Simulation summary

crystal  system  functional  result
complex of MoBr<sub>3</sub> with SiH<sub>3</sub>Br produced in the gas-phase abstraction reaction between MoBr<sub>4</sub> and SiH<sub>3</sub>  2S + 1 = 4  ωB97X-D3(BJ)  molybdenum–bromine distance for the bond that the reaction cleaves 2.71 Å; MBO of the Mo–Br bond that breaks in the reaction 0.43; r(Si–Br) for the bond made in the reaction 2.27 Å; bond order (Mayer) of the Si–Br bond formed on going from reactants to products 0.93
pre-reactive complex of the abstraction MoO<sub>2</sub>Br<sub>2</sub> + H → MoO<sub>2</sub>Br + HBr in the gas phase  spin-1/2 state  ωB97X-D3(BJ)  molybdenum–bromine distance for the bond that the reaction cleaves 2.49 Å; MBO of the Mo–Br bond that breaks in the reaction 0.76; r(H–Br) for the bond made in the reaction 1.88 Å; bond order (Mayer) of the H–Br bond formed on going from reactants to products 0.32